{"compound": "α-cristobalite SiO2(101) at a coverage of 4.9 NH2 nm⁻²", "system": "band of the antisymmetric N-H stretch of weakly hydrogen-bonded NH2 bonded to Hf and Si (one mode per cell) at the reacting site after the step N-H* + HfCl4 → N-HfCl3* + HCl, 1.6 nm² cell", "method": "HSE06-D3(BJ)", "remark": "such values missed their lab check in r2SCAN+rVV10; one of several forms of this termination; the product may have lower forms", "harmonic wavenumber [cm-1]": 3527}
{"compound": "(001) face of silicon (2×1 structure, rest of the surface covered with H)", "system": "band of the umbrella of SiH3 bonded to Si (one mode per cell) at the reacting site after the step SiH3Cl(g) → SiH3* + Cl* (at the two atoms of one dimer (bare Si and bare Si)), 2.4 nm² cell", "method": "rev-vdW-DF2", "remark": "the product may have lower forms", "harmonic wavenumber [cm-1]": 828}
{"compound": "bare GaN(10-10)", "system": "band of the Mo-O stretch of O bonded to Mo (one mode per cell) at the reacting site after the step MoO2Cl2 → MoO2Cl* + Cl*, 1.0 nm² cell", "method": "rev-vdW-DF2", "remark": "the product may have lower forms", "harmonic wavenumber [cm-1]": 1003}
{"compound": "hydroxylated α-Al2O3(0001), with 15.3 bridging OH per nm²", "system": "band of the bend of OH bonded to two Al (mixed with the bend of OH bonded to two Al and Hf; the lower in wavenumber of 2 such; one mode per cell) at the reacting site after the step O-H* + HfBr4 → O-HfBr3* + HBr, 1.4 nm² cell", "method": "r2SCAN+rVV10", "remark": "such values missed their lab check in r2SCAN+rVV10; the product may have lower forms", "harmonic wavenumber [cm-1]": 858}